gaseous P(NEt2)3; PBE0-D3(BJ); shortest P-N distance (centre to ligand) 1.701 Å; longest P-N distance (centre to ligand) 1.735 Å; intrinsic atomic orbital charge on the central P 0.90 e; Bader charge on the central P 2.10 e